Calculated properties

amorphous In-Ga oxide (In:Ga = 1:2), O atom (bonded to 1 In and 2 Ga; 3.14 Å from the defect) at an O vacancy holding two H (charge 0; as two H on metals; the missing O was bonded to 2 In and 1 Ga; nearest metals Ga at 1.9 Å, Ga at 2.7 Å, In at 2.9 Å, Ga at 3.2 Å and In at 3.3 Å) by r2SCAN (remark: such values missed their lab check; a learned potential made the glass; the sign means little, as η is near 1) => oxygen-17 quadrupolar coupling C_Q 3.72 MHz, electric field gradient asymmetry parameter 0.95
amorphous In-Ga-Zn-O (In:Ga:Zn = 1:3:6), O atom (neighbours Zn at 1.93 Å (which has 4 O), Zn at 1.95 Å (4 O), Zn at 1.98 Å (3 O), Zn at 2.17 Å (5 O); 3.12 Å from the defect) at interstitial H (charge -1; as H on metal; nearest metals Zn at 1.6 Å, In at 2.2 Å, Zn at 2.6 Å, Ga at 2.7 Å and Ga at 3.1 Å) by r2SCAN (remark: such values missed their lab check; a learned potential made the glass; usually not the lowest form at this charge; includes a lasting rearrangement of the glass) => oxygen-17 quadrupolar coupling C_Q 2.13 MHz, electric field gradient asymmetry parameter 0.64
amorphous ternary oxide containing indium and gallium in a mole ratio of 3 to 1, O atom (bonded to 2 In and 2 Ga; 3.62 Å from the defect) at an O vacancy holding one H (charge +1; as H on metal; the missing O was bonded to 4 In; nearest metals In at 1.9 Å, In at 2.3 Å, In at 2.6 Å, In at 2.8 Å and In at 3.3 Å) by HSE06 on r2SCAN geometries (remark: such values missed their lab check; a learned potential made the glass) => oxygen-17 quadrupolar coupling C_Q -2.30 MHz
amorphous In-Ga-Zn oxide (In:Ga:Zn = 3:2:1), O atom (bonded to 2 In, 1 Ga and 1 Zn at 1.89 to 2.19 Å), defect-free, quenched sample 3 by LAK on r2SCAN geometries (remark: such values missed their lab check; a learned potential made the glass) => oxygen-17 quadrupolar coupling C_Q 1.65 MHz
amorphous ternary oxide containing gallium and zinc in a mole ratio of 2 to 1, O atom (bonded to 1 Ga and 2 Zn; 2.10 Å from the defect) at interstitial H (charge -1; as a hydroxyl; nearest metals Zn at 2.3 Å, Ga at 2.5 Å, Ga at 3.1 Å, Zn at 3.4 Å and Ga at 3.4 Å) by LAK on r2SCAN geometries (remark: such values missed their lab check; a learned potential made the glass; metals trap two of the electrons; the sign means little, as η is near 1) => oxygen-17 quadrupolar coupling C_Q 3.71 MHz
amorphous In-Ga-Zn-O (In:Ga:Zn = 2:3:1), O atom (bonded to 2 Ga and 1 Zn at 1.87 to 1.94 Å), quenched sample no. 4, free of defects by LAK on r2SCAN geometries (remark: such values missed their lab check; a learned potential made the glass; the sign means little, as η is near 1) => oxygen-17 quadrupolar coupling C_Q 5.19 MHz
amorphous ternary oxide containing indium and gallium in a mole ratio of 1 to 5, O atom (bonded to 2 In and 2 Ga; 2.68 Å from the defect) at an O vacancy holding two H (charge 0; as two H on metals; the missing O was bonded to 3 Ga; nearest metals Ga at 2.0 Å, Ga at 2.1 Å, Ga at 2.5 Å, Ga at 3.4 Å and In at 3.5 Å) by r2SCAN (remark: such values missed their lab check; a learned potential made the glass) => oxygen-17 quadrupolar coupling C_Q 2.49 MHz, electric field gradient asymmetry parameter 0.87
non-crystalline Ga2O3, O atom (bonded to 3 Ga; 3.05 Å from the defect) at an O vacancy (charge 0; the missing O was bonded to 3 Ga; nearest metals Ga at 1.6 Å, Ga at 1.6 Å, Ga at 2.7 Å, Ga at 3.1 Å and Ga at 3.6 Å) by HSE06 on r2SCAN geometries (remark: such values missed their lab check; a learned potential made the glass) => oxygen-17 quadrupolar coupling C_Q 6.41 MHz
amorphous In-Ga-Zn oxide (In:Ga:Zn = 3:1:2), O atom (bonded to 2 In and 1 Ga; 3.32 Å from the defect) at an O vacancy (charge 0; the missing O was bonded to 2 In, 1 Ga and 1 Zn; nearest metals In at 1.7 Å, Ga at 1.8 Å, In at 2.7 Å, Zn at 2.7 Å and Ga at 3.6 Å) by HSE06 on r2SCAN geometries (remark: such values missed their lab check; a learned potential made the glass) => oxygen-17 quadrupolar coupling C_Q 4.65 MHz
amorphous ternary oxide containing indium and zinc in a mole ratio of 2 to 1, O atom (bonded to 2 In and 2 Zn; 3.63 Å from the defect) at interstitial H (charge -1; as a hydroxyl; nearest metals In at 2.4 Å, In at 2.5 Å, In at 2.6 Å, Zn at 2.6 Å and In at 2.9 Å) by HSE06 on r2SCAN geometries (remark: such values missed their lab check; a learned potential made the glass; the structure isn't a minimum in HSE06; it may ionize in a larger cell; metals trap two of the electrons, and in HSE06 such forms are almost never as stable as charge +1; includes a lasting rearrangement of the glass) => oxygen-17 quadrupolar coupling C_Q -2.16 MHz
amorphous ternary oxide containing indium and zinc in a mole ratio of 1 to 5, O atom (bonded to 2 In and 1 Zn; to 2 In and 2 Zn without the defect; 2.77 Å from the defect) at an O vacancy holding one H (charge +1; as H on metal; the missing O was bonded to 2 In and 1 Zn; nearest metals Zn at 2.0 Å, In at 2.1 Å, In at 2.5 Å, Zn at 2.8 Å and Zn at 3.2 Å) by LAK on r2SCAN geometries (remark: such values missed their lab check; a learned potential made the glass) => oxygen-17 quadrupolar coupling C_Q -2.10 MHz
amorphous ternary oxide containing indium and zinc in a mole ratio of 1 to 3, O atom (of a hydroxyl; neighbours Zn at 2.00 Å (which has 4 O), Zn at 2.08 Å (4 O), Zn at 2.10 Å (4 O); H at 0.972 Å; 0.97 Å from the defect) at interstitial H (charge -1; as a hydroxyl; nearest metals In at 2.5 Å, Zn at 2.5 Å, Zn at 2.6 Å, Zn at 2.6 Å and Zn at 2.7 Å) by HSE06 on r2SCAN geometries (remark: such values missed their lab check; a learned potential made the glass; it may ionize in a larger cell; metals trap two of the electrons, and in HSE06 such forms are almost never as stable as charge +1; includes a lasting rearrangement of the glass) => oxygen-17 quadrupolar coupling C_Q -5.92 MHz, electric field gradient asymmetry parameter 0.33
amorphous In-Ga-Zn-O (In:Ga:Zn = 4:1:1), O atom (bonded to 2 In and 2 Ga; 2.88 Å from the defect) at interstitial H (charge +1; as a hydroxyl; nearest metals In at 2.5 Å, In at 2.6 Å, In at 2.6 Å, In at 2.7 Å and Ga at 2.8 Å) by r2SCAN (remark: such values missed their lab check; a learned potential made the glass) => oxygen-17 quadrupolar coupling C_Q 1.03 MHz, electric field gradient asymmetry parameter 0.65
amorphous In-Zn oxide (In:Zn = 5:1), O atom (bonded to 4 In at 2.08 to 2.59 Å), defect-free, quenched sample 5 by LAK on r2SCAN geometries (remark: such values missed their lab check; a learned potential made the glass) => oxygen-17 quadrupolar coupling C_Q 1.75 MHz
amorphous In-Ga-Zn oxide (In:Ga:Zn = 1:1:2), O atom (bonded to 2 In and 1 Zn; 3.37 Å from the defect) at an O vacancy holding one H (charge +1; as H on metal; the missing O was bonded to 2 In and 2 Zn; nearest metals Zn at 1.7 Å, In at 2.2 Å, In at 2.5 Å, Zn at 2.7 Å and Ga at 3.2 Å) by r2SCAN (remark: such values missed their lab check; a learned potential made the glass) => oxygen-17 quadrupolar coupling C_Q 4.38 MHz, electric field gradient asymmetry parameter 0.75
amorphous In-Ga-Zn-O (In:Ga:Zn = 1:1:4), O atom (bonded to 4 Zn at 1.93 to 1.97 Å), quenched sample no. 6, free of defects by r2SCAN with semicore states (remark: such values missed their lab check; a learned potential made the glass) => oxygen-17 quadrupolar coupling C_Q -2.49 MHz